Calculated properties

compound; space group; case; functional; remark; unpaired-spin count for q = +2; unpaired-spin count for q = +1; unpaired-spin count for q = 0
BaPd(PO4)2; C2/m; O vacancy, Wyckoff 4i, at 0.32 0 0.88 in direct coordinates; r2SCAN with HSE06 band edges; further charges may be stable; 0.00; 1; 0.00